First-principles data

- MgAl2O4 spinel (space group Fd-3m), interstitial Mn: DD-RSH-CAM nearest-neighbour Mn–O distance, charge state +5 1.88 Å, nearest-neighbour Mn–O distance, charge state +4 1.89 Å, nearest-neighbour Mn–O distance, charge state +3 1.89 Å, nearest-neighbour Mn–O distance, charge state +2 1.92 Å, nearest-neighbour Mn–O distance, charge state +1 1.94 Å, nearest-neighbour Mn–O distance, charge state -1 1.96 Å
- O4 Si1 Zr1 (space group I41/amd, tetragonal), Mn-on-Si substitution (Mn_Si): DFT-r2SCAN nearest-neighbour Mn–O distance, charge state -1 1.82 Å, off-center distance of the Mn dopant, charge state -1 0.00 Å, nearest-neighbour Mn–O distance, charge state -2 1.89 Å, off-center distance of the Mn dopant, charge state -2 0.00 Å
- Cu2O (space group Pn-3m), interstitial Mn: DFT-HSE06 nearest-neighbour Mn–O distance, charge state +2 2.11 Å
- rutile GeO2 (space group P42/mnm), Mn on Ge's site: DFT-HSE06 nearest-neighbour Mn–O distance, charge state 0 1.88 Å, off-center distance of the Mn dopant, charge state 0 0.00 Å, nearest-neighbour Mn–O distance, charge state -1 1.92 Å, off-center distance of the Mn dopant, charge state -1 0.00 Å